DFT results

| crystal | system | theory | remark | partial charge (Bader) on the reacting germanium at the transition state [e] | partial charge (Bader) on the reacting oxygen at the transition state [e] | partial charge (Bader) on the reacting carbon at the transition state [e] | partial charge (Bader) on the reacting chlorine at the transition state [e] |
|---|---|---|---|---|---|---|---|
| bare rutile GeO2(110) | etch step CH3Cl(g) → CH3 (on 1 O) + Cl (on 1 Ge) (CH3Cl breaking its C-Cl bond), 1.07 nm² cell | r2SCAN+rVV10 | sensitive to the slab's thickness; charges from the smooth valence density | 2.46 | -1.18 | 0.00 | -0.47 |